compound, symmetry, system, theory, remark, result
In6N3As2Sb, Cm, -, PET-MAD-S 1.6 (machine-learned potential), -, cell volume per atom 22.0 Å³ per atom
MgZrN2, P3m1, -, HSE06, -, calculated E_g (direct) 4.184 eV; orientationally averaged effective hole mass (harmonic average) 0.545 m₀; polycrystalline shear modulus in the Voigt-Reuss-Hill approximation 75.05 GPa; polycrystalline Young's modulus (Hill) 197.8 GPa; single-crystal elastic constant C11 351.2 GPa; single-crystal elastic constant C12 133.0 GPa
Bi3SbS3Te3, Pm, -, BEEF-vdW, -, calculated E_g (direct) 0.543 eV
Pd4Tl3, R-3, -, r²SCAN+SOC, -, density of states N(E) averaged over approximately E_F ± 0.4 eV 0.365 states/eV per atom
Y6AsP4Bi, C2/m, -0.8% uniaxial strain along [001], LDA, -, density of states N(E) averaged over approximately E_F ± 0.4 eV 0.160 states/eV per atom
ZnPbHg6S8, Pm, -, PBEsol+D3(BJ), -, calculated E_g (direct) 0.587 eV
Mg2Y2Rh4SnSi3, C2/m, -, MACE-MPA-0 (machine-learned potential), -, cell volume per atom 17.9 Å³ per atom
KHf2PbSe6, C2/c, -, SG4, -, density of states N(E) averaged over approximately E_F ± 0.4 eV 0.329 states/eV per atom
SnZr2Se3Te3, P3m1, -, r²SCAN+rVV10, -, formation enthalpy -0.93 eV/atom
CrMn2Co, Fm-3m, -, PBEsol+SOC, doubtful, density of states N(E) averaged over approximately E_F ± 0.2 eV 0.465 states/eV per atom; largest single-site spin moment (m_max) 2.919 Bohr magnetons; maximum absolute local orbital moment 0.066 Bohr magnetons
RbCr5S8, C2/m, under biaxial strain of +0.5% in the (001) plane, HSE06, -, largest single-site spin moment (m_max) 3.090 Bohr magnetons
IrPtNi4Si6, Pmm2, -, PBEsol, -, cell volume per atom 12.3 Å³ per atom
CaMn2Sn2, I4/mmm, -, PET-OMat-S (machine-learned potential), not the ground state; doubtful: it relaxed to a cell whose proportions differ from the given one's by over 8%; without LO-TO splitting, ω_max(Γ) 203 cm⁻¹
HgSb2SeSCl2, Cm, under biaxial strain of +2% in the (100) plane, HSE06, -, lattice parameter a 14.84 Å; b-axis lattice constant 4.001 Å; cell length c 7.852 Å; volumetric mass density 4.683 g/cm3; mean NN distance 2.752 Å; min. Hg–1NN distance 3.602 Å
Ca3YNP2, Immm, -, MACE-MPA-0+D3(BJ) (machine-learned potential), without LO-TO splitting, ω_max(Γ) 509 cm⁻¹
ScBi2AlGaN5, Cm, using the ScIn2AlGaN5 cell parameters, BLYP, -, density of states N(E) averaged over approximately E_F ± 0.2 eV 0.082 states/eV per atom
Y2ScGaO6, R-3, -, r2SCAN, -, lowest photon energy hν with α ≥ 10 μm⁻¹ 5.713 eV; reflectivity at 589 nm 12.44 %; RI at 589 nm 2.090; extinction coefficient at 589 nm 0.000; RI at 193 nm 2.842; extinction coefficient at 193 nm 0.790
Ti2ZnN MAX phase, -, under biaxial strain of +1% in the (0001) plane, CHGNet 0.3.0 (machine-learned potential), -, cell volume per atom 13.3 Å³ per atom
Ta6W, C2/m, -, r2SCAN, -, calculated E_gap 0.00 eV
anti-Ruddlesden–Popper Ca4As2O, I4/mmm, under biaxial strain of -1.5% in the (100) plane, r2SCAN, -, effective mass of electrons 0.29 m₀
In3GaSe4, R3m, under biaxial strain of +1% in the (0001) plane, GW (G0W0@r²SCAN), -, calculated E_gap 1.15 eV
thortveitite-type Y2Si2O7, -, -, r2SCAN, -, calculated E_gap 5.44 eV
MnS2, Fd-3m, using the TiS2 cell parameters, PBEsol, -, magnetization M 0.97 Bohr magnetons per atom
AgC4N3, Ima2, under biaxial strain of +1.6% in the (010) plane, HSE06+BSE, -, binding energy E_b of the lowest-energy direct exciton 1.829 eV; energy of the first bright exciton 4.037 eV; real part of the complex refractive index at 589 nm with excitonic effects 2.068
C18H4F4N4S4, P-1, at 1 GPa, rVV10, -, calculated E_g (direct) 1.370 eV
ZrNb3O6, R-3, -, LDA, -, calculated E_gap 0.88 eV
Sr2Ru2CP2, C2/m, -, r2SCAN, -, formation enthalpy -0.82 eV/atom
Ta2Mn3Al, P4/mmm, under biaxial strain of -1.2% in the (110) plane, MACE-MPA-0 (machine-learned potential), -, cell volume per atom 13.7 Å³ per atom
Cd2SnSSe2, P-3m1, -, mBEEF, -, density of states N(E) averaged over approximately E_F ± 0.2 eV 0.061 states/eV per atom
MoSi7C8, P3m1, -, PET-OMat-S (machine-learned potential), -, cell volume per atom 10.8 Å³ per atom
Ni3Rh5, P4/mmm, -, BEEF-vdW, doubtful: it includes the strain energy of another functional's geometry, formation enthalpy 0.08 eV/atom
NiNO2F6, Cmmm, using the PtNO2F6 cell parameters, rev-vdW-DF2, -, spin polarisation near the Fermi level -83.26 %; largest single-site spin moment (m_max) 0.350 Bohr magnetons